{"formula": "(112̄0)-oriented Mg₂STe surface", "sg": "P3m1", "case": "8.6 Å film", "xc": "PET-MAD-S 1.6 (machine-learned potential)", "surface energy [J/m²]": 0.36}
{"formula": "(110)-oriented B2 ScRu surface", "sg": "Pm3̄m", "case": "9.1 Å film", "xc": "DFT (PBE)", "mean distance to the nearest neighbour [Å]": 2.727, "distance between the film's outermost nuclei [Å]": 6.724, "shortest distance between two atoms [Å]": 2.726}
{"formula": "Pb5S4Se", "sg": "R-3m", "case": "(11-20) surface, 4.2 Å film", "xc": "DFT (LDA)", "ionization potential [eV]": 4.88}
{"formula": "TiSi₂TaC₄", "sg": "P3m1", "case": "Pb replacing Ti, 1 in 4", "xc": "DFT (PBE)", "substitution energy [eV]": 4.44}
{"formula": "NbWMo intermetallic", "sg": "P3m1", "xc": "DFT (PBE)", "density of states within about 0.4 eV of the Fermi level [states/eV per atom]": 0.520}
{"formula": "Cu8SbAs3", "sg": "Amm2", "case": "P substituting for As (site 1 of 2), 1 in 6", "xc": "DFT (LDA)", "density of states within about 0.4 eV of the Fermi level [states/eV per atom]": 0.314}
{"formula": "Cs₃RbBr₂I₂", "sg": "I4mm", "xc": "DFT (PBEsol)", "volume [Å³ per atom]": 41.0}
{"formula": "W₃Mo intermetallic", "sg": "Immm", "case": "(010) facet, 9.0 Å film", "xc": "PET-MAD-S 1.6 (machine-learned potential)", "surface energy [J/m²]": 3.41}